DFT results

DFT (r2SCAN) gives Pd7Ga (space group Fm-3m) a formation energy of -0.24 eV/atom.